Simulation summary

According to DFT-PBEsol, interstitial C next to a vacancy of Al in Al3Hf [I4/mmm] (vacancy on the 4d Al site, in a hole beside the vacant site, D022 structure) (remark: not checked against measurements) has a ΔE$_{f}$ relative to the most stable C site (Al-rich limit set by E$_{f}$ = 0 for a native defect) of 2.53 eV, a ΔE$_{f}$ relative to the most stable C site (Hf-rich limit set by E$_{f}$ = 0 for a native defect) of 1.79 eV and a relative formation energy of C (most stable site = 0) at chemical potentials midway between the two limits of 2.16 eV.